First-principles data

Compound & Method & Shortest distance across [Å] & Interface dipole [eV] \\
\hline
1T-PtTe2(0001) on cubic zirconia(111) & r2SCAN+rVV10 & 3.20 & -0.0388 \\